Computed values

At the r²SCAN level, Cu9SbAs2S12 (space group I-42m, No. 121) shows an abs(C_Q) for As of 4.36 MHz and a maximum arsenic nuclear quadrupole resonance (NQR) frequency of 2.30 MHz.

At the HSE06 level, Rb2Yb2BiP (space group P4mm, No. 99) shows a calculated energy band gap of 1.30 eV.

At the r2SCAN+rVV10 level, Ta2NbSe2S4 (space group P3m1, No. 156) shows a DOS-weighted average of E − E_F over occupied S 3p states of -3.39 eV.

At the r²SCAN level, RuZn3 (space group I4/mmm, No. 139) shows a ruthenium 4d occupation number per atom of 8.0, a DOS-weighted average of E − E_F over occupied Ru 4d states of -2.37 eV, a zinc 3d occupation number per atom of 10 and a DOS-weighted average of E − E_F over occupied Zn 3d states of -7.70 eV.

According to HSE06, CsRbCu2Se2 (space group P21/m) has a calculated E_g (direct) of 2.62 eV and a bandgap calculated with spin–orbit coupling (SOC) of 2.60 eV.

According to r2SCAN+rVV10, EuOBr (space group P4/nmm, No. 129) has a current spin polarisation P of 100 %.

According to r2SCAN+U, Na2NiO2 (space group Cmc21) has an electron m* (∥ a) of 0.91 m_e, an effective mass of electrons along the crystallographic b axis of 8.5 m_e and an effective mass of electrons along the crystallographic c axis of 14 m_e.

According to r²SCAN, Ta3Rh2Ir (space group P4/mmm, No. 123) has a stiffness coefficient c11 of 430 GPa, a stiffness coefficient c12 of 163 GPa, a stiffness coefficient c13 of 198 GPa, a stiffness coefficient c33 of 445 GPa, a stiffness coefficient c44 of 120 GPa and a stiffness coefficient c66 of 40.0 GPa.

At the r2SCAN+rVV10 level, K4Ac3PuTe8 (space group R-3m, No. 166) shows a depth of the opposite-spin VBM below the overall VBM of 0.39 eV and a CBM offset between the two spin channels of 0.90 eV.

At the r2SCAN+rVV10 level, KBaPS4 (space group Pnma, No. 62) shows a density of states effective mass for electrons of 0.82 m_e, a conduction band effective density of states N_c at 300 K of 1.9e+19 per cm³, a splitting between the lowest and second-lowest conduction bands of 0.17 eV, a hole mass of 1.3 m_e, a density of states effective mass of holes of 2.8 m_e and a VB effective density of states at 300 K of 1.2e+20 per cm³.

At the r²SCAN level, LuSnSbO6 (space group P312, No. 149) shows a splitting of the top two valence bands of 0.00 eV.

According to r2SCAN+rVV10, RbLaPuBr6 (space group P-31c) has a calculated energy band gap of 0.52 eV.